compound & space group & system & theory & remark & result & experimental value \\
\hline
CsRb2KH4 & P4/mmm & -3% biaxial strain in the (001) plane & DFT (PBEsol) & - & energy relative to the unstrained cell 5.144 meV/atom; mean in-plane stress, positive in tension -1.113 GPa & - \\
Ruddlesden-Popper Fe2Sr3O6 & - & - & DFT (r2SCAN) & not the ground state; without LO-TO splitting & highest zone-center phonon 618 cm⁻¹ & - \\
MgPb4S3Se2 & I4mm & - & optB88-vdW & - & formation energy -0.82 eV per atom & - \\
Al4Zn3Sr2Si & P-4m2 & - & DFT (PBEsol) & - & formation energy -0.27 eV per atom & - \\
Li2InAlSe4 & I-4 & - & DFT (PBEsol) & - & hole mass (harmonic mean over directions) 0.579 m_e; shear modulus (Hill average) 15.04 GPa; Young's modulus (Hill average) 39.62 GPa; elastic constant C11 48.23 GPa; elastic constant C12 25.87 GPa; elastic constant C13 31.99 GPa & - \\
NaGeSb & R3m & - & PET-OMat-S (machine-learned potential) & - & bulk modulus 27 GPa & - \\
PbGeSi4 & P3m1 & - & PET-OMAD-S (machine-learned potential) & - & shear modulus (Hill average) 32.13 GPa; Young's modulus (Hill average) 83.00 GPa; elastic constant C11 114.4 GPa; elastic constant C12 41.80 GPa; elastic constant C13 39.02 GPa; elastic constant C33 130.0 GPa & - \\
Ti3S2Se3Te & P3m1 & +5.4% shear strain between [11-20] and [1-100] & rVV10 & - & lowest optical phonon at the zone centre (negative if imaginary) 22.02 cm⁻¹ & - \\
C38-type AlMnGe & - & -2% equibiaxial strain in (110) & rev-vdW-DF2 & - & density of states within about 0.2 eV of the Fermi level 0.613 states/eV per atom; spin polarisation near the Fermi level -60.13 %; largest spin moment on one atom 1.685 μB; energy relative to the unstrained cell 10.88 meV/atom; mean in-plane stress, positive in tension -5.663 GPa & unstrained AlMnGe (Cu2Sb type, P4/nmm): ordered moment = 1.7 μB (for Mn, M(I) site) \\
CoB & Cmcm & - & DFT (PBEsol) & - & electron-phonon coupling constant λ 0.187; electrons' mean free path at 300 K 12.32 nm & - \\
InTl2ScCl6 & R3 & ε_[1-100] = -1.5%, uniaxial & hybrid DFT (HSE06) & - & computed smallest direct gap 3.702 eV & - \\
In4TlI2Br3 & Imm2 & - & DFT (PBEsol) & - & density 5.267 g/cm³; mean distance to the nearest neighbour 3.274 Å; lattice constant a 4.705 Å; lattice constant b 6.653 Å; lattice constant c 23.31 Å; mean distance from I to its 6 nearest neighbours 3.375 Å & - \\
PbSn2Ca3Te6 & C2/m & -0.5% equibiaxial strain in (001) & DFT (r2SCAN) & - & volume 32.8 Å³ per atom & - \\
Sc4MoWN8 & F222 & - & hybrid DFT (HSE06) & - & volume 12.8 Å³ per atom & - \\
AgCuZr & I4mm & - & mBEEF & - & volume 17.0 Å³ per atom & - \\
In2AuBaGe & I4mm & fixed BaAuAl2Ge cell & DFT (r2SCAN) & - & density of states within about 0.2 eV of the Fermi level 0.254 states/eV per atom; Drude plasma energy (mean over directions) 4.367 eV; Drude plasma energy (in the basal plane) 5.029 eV; Drude plasma energy (along c) 2.572 eV; resistivity times mean free path, ρλ (mean over directions) 21.77 10⁻¹⁶ Ω m²; resistivity times mean free path, ρλ (in the basal plane) 16.83 10⁻¹⁶ Ω m² & - \\
SnInAlSrO6 & R3 & - & DFT-LDA & - & computed band gap 2.07 eV & - \\
Mo2Ru & Cmme & - & DFT (r2SCAN) & - & density of states within about 0.2 eV of the Fermi level 1.003 states/eV per atom; Drude plasma energy (mean over directions) 6.469 eV; resistivity times mean free path, ρλ (mean over directions) 6.741 10⁻¹⁶ Ω m² & - \\
Al4NbTi & F-43m & fixed LuNbAl4 cell & DFT (r2SCAN) & without LO-TO splitting & highest zone-center phonon 498 cm⁻¹ & - \\
Sn2TiSr2BaO9 & P3m1 & - & DD-RSH-CAM & - & computed smallest direct gap 6.267 eV & - \\
CaMg5As4 & P-3m1 & - & DFT (r2SCAN) & - & hole mass (harmonic mean over directions) 0.269 m_e; shear modulus (Hill average) 31.97 GPa; Young's modulus (Hill average) 80.87 GPa; elastic constant C11 109.2 GPa; elastic constant C12 45.98 GPa & - \\
eta-Ti3N2 & - & under 15 GPa & DFT (PBEsol) & without LO-TO splitting & highest zone-center phonon 612 cm⁻¹ & - \\
ZrHfCN & Pmm2 & - & hybrid DFT (HSE06) & - & computed band gap 0.00 eV & - \\
LuAs2P & Pm & fixed LaAs2P cell & DFT (r2SCAN) & - & density of states within about 0.2 eV of the Fermi level 0.048 states/eV per atom & - \\